Formula, Space group, Functional, Remark, Result
intermetallic PdPt4(231) slab, "I4/m, No. 87", DFT (r2SCAN), -, surface energy σ 1.8 J m-2
In4As3Se(100) slab, "Pm-3m, No. 221", r2SCAN+rVV10, -, surface energy σ 0.5 J m-2
spinel ZnFe2O4(311) slab, "Fd-3m, No. 227", DFT (r2SCAN), may be polar, surface energy σ 1.2 J m-2
HfSe2Br2, "C2/m, No. 12", r2SCAN+rVV10, -, modulus of rigidity 15 GPa; elastic modulus (E) 38 GPa